r2SCAN + spin-orbit coupling predicts that RhLi$_4$H$_4$ (No. 87) (r2SCAN-relaxed structure) has a Fermi velocity averaged over the Fermi surface of 6.71 ×10⁵ m/s.
DFT (r2SCAN) predicts that HfGeTe (No. 129) (r2SCAN-relaxed structure) has a Fermi velocity averaged over the Fermi surface of 8.28 ×10⁵ m/s.
r2SCAN + spin-orbit coupling gives Pb$_5$Ba$_3$ (No. 63) (r2SCAN cell and atomic positions, with c > a > b) a Fermi velocity averaged over the Fermi surface of 2.73 ×10⁵ m/s.
DFT (r2SCAN) gives ReNbSi (No. 46) (r2SCAN-relaxed structure, c < a < b) a Fermi velocity averaged over the Fermi surface of 2.33 ×10⁵ m/s.
r2SCAN + spin-orbit coupling predicts that Chevrel-phase YMo6S8 (R-3) (r2SCAN structure) has a Fermi velocity averaged over the Fermi surface of 2.01 ×10⁵ m/s.
DFT-PBEsol gives Ni$_2$ScSi$_2$ (No. 139) (r2SCAN-relaxed structure) a Fermi velocity averaged over the Fermi surface of 4.66 ×10⁵ m/s.
DFT-PBEsol gives RuMo$_2$B$_2$ (No. 58) (r2SCAN-relaxed structure, c < a < b) a Fermi velocity averaged over the Fermi surface of 3.10 ×10⁵ m/s.
DFT (r2SCAN) gives La$_2$PBr$_2$ (No. 164) (r2SCAN-relaxed structure) (remark: without dispersion, so weakly bound layers or chains may lie too far apart) a Fermi velocity averaged over the Fermi surface of 5.43 ×10⁵ m/s.